Simulation summary

Cs2BO2(OH) [Pnma] by r²SCAN + SOC => energy separation of the spin-split valence bands 0.00 meV, linear-in-k valence-band spin-splitting parameter 0.00 eV Å, CB spin splitting 0.00 meV, conduction-band spin-splitting coefficient α 0.00 eV Å